Simulation summary

Compound & Symmetry & Functional & Remark & Energy relative to the I-4m2 order [meV/atom] \\
\hline
In2AlSb3 & C222 & r2SCAN+D4 & doubtful: it includes the strain energy of another functional's geometry & -2.797 \\
GeScInTe4 & Cmme & PW91 & doubtful: it includes the strain energy of another functional's geometry & -5.847 \\
Ti3Pt3Ge2Si & C222_1 & DFT (PBEsol) & doubtful: it includes the strain energy of another functional's geometry & -1.278 \\
FeNiB2 & I4_1md & DFT-LDA & doubtful: it includes the strain energy of another functional's geometry & -8.965 \\
PbSi2Ge3 & C222_1 & PW91 & doubtful: it includes the strain energy of another functional's geometry & -17.94 \\
CsRbPdHgI6 & P4/nmm & optB88-vdW & doubtful: it includes the strain energy of another functional's geometry & -1.094 \\
InGa2As3 & C222 & MACE-MPA-0+D3(BJ) (machine-learned potential) & - & 1.666 \\
GeSc2Te4 & Fmmm & PW91 & doubtful: it includes the strain energy of another functional's geometry & 35.29 \\